Computed values

Q: What does rev-vdW-DF2 give for Ta(NH2)Br3 adsorbed on (10-11)-oriented ε-TaN terminated by nitrogen atoms (remark: some starts fell apart, so it may be short-lived)?
A: The d_min(Ta–N), adsorbate Ta to surface N is 2.04 Å, the shortest adsorbate-surface Ta-Ta bond length is 2.59 Å, the d_min(Br–Ta), adsorbate Br to surface Ta is 2.68 Å, the d_min(N–Ta), adsorbate N to surface Ta is 2.40 Å, the maximum Ta-Br bond length within the adsorbate is 3.07 Å and the Ta–N bond length in the adsorbate is 2.14 Å.